Computed values

BaLaAu2Sn2 (P-3m1); r2SCAN; average Ba Bader charge: 1.32 e; average La Bader charge: 1.60 e; average Au Bader charge: -1.10 e; average Sn Bader charge: -0.36 e
ThRhSb (F4̄3m, cubic); r²SCAN+rVV10 shifted to the HSE06 gap; direct absorption coefficient at 589 nm: 61 per μm; ideal solar cell efficiency η (thickness L = 0.5 μm, direct absorption): 19.1 %
Ca₂PaPuAs₄ (P2/m, monoclinic); r²SCAN+rVV10; magnitude of the Pu spin magnetic moment with spin-orbit coupling: 4.54 μ_B; total spin magnetic moment with spin-orbit coupling: 4.81 μB per formula unit
MnAgZn₂ (Fm3̄m, cubic); r2SCAN; spectral reflectance R(λ) at 450 nm: 37 %; spectral reflectance R(λ) at 550 nm: 44 %; spectral reflectance R(λ) at 633 nm: 69 %; spectral reflectance R(λ) at 650 nm: 72 %